Simulation summary

compound, space group, method, volume [Å³ per atom]
TiRuO4, P-421m, SevenNet-0 (machine-learned potential), 11
MgZnSc4O8, F-43m, MACE-MPA-0+D3(BJ) (machine-learned potential), 12